DFT results

Within harmonic transition-state theory on rev-vdW-DF2, the dissociation of adsorbed CH3OH into adsorbed CH3O and H on Cl-precovered Mo(321) (7.2 Cl atoms per nm²) (supercell area of 1.11 nm²) (remark: this method missed its lab check on clean surfaces' barriers; any barrier to entering the layer is left out) is found to have a log10 of the reactive uptake coefficient at 300 °C, excluding site blocking by the layer of 0.0.